Calculated properties

At the WC level, rhombohedral SrPdCu$_2$ (R-3m) (in the SrAgCu$_2$ lattice) shows an average v$_F$ of 6.505 10⁵ m/s.
At the PBEsol+SOC level, orthorhombic Mo$_2$RhIr (Pmmm) shows an average v$_F$ of 5.798 10⁵ m/s.
At the optB88-vdW level, tetragonal PtGe (P4/nmm) (remark: doubtful) shows an average v$_F$ of 7.401 10⁵ m/s.
According to DFT-LDA, MgScCuPt (P4mm) (remark: doubtful) has an average v$_F$ of 5.506 10⁵ m/s.
At the hybrid DFT (HSE06) level, tetragonal MgZr$_2$Ga (P4/mmm) (remark: doubtful) shows an average v$_F$ of 3.874 10⁵ m/s.
At the AM05 level, tetragonal ordered Ba$_{0.5}$Ca$_{0.5}$Au (P4/mmm) (remark: doubtful) shows an average v$_F$ of 4.822 10⁵ m/s.
At the DFT-LDA level, cubic WV (Fd-3m) (remark: doubtful) shows an average v$_F$ of 5.557 10⁵ m/s.
According to DFT (r2SCAN), AuPd (I41/amd) (on the lattice of PtPd) (remark: doubtful) has an average v$_F$ of 3.919 10⁵ m/s.